Calculated properties

r²SCAN predicts that tetragonal K$_{4}$Cd$_{2}$SnAs$_{4}$ (space group #121) has a compression modulus of 25 GPa.
GGA-PBE predicts that orthorhombic TbAuZn (space group #62) has a compression modulus of 85 GPa.
r²SCAN predicts that hexagonal Ni$_{6}$GaGe$_{2}$ (space group #189) has a compression modulus of 189 GPa.
r²SCAN gives cubic SrYb (space group #227) a compression modulus of 15 GPa.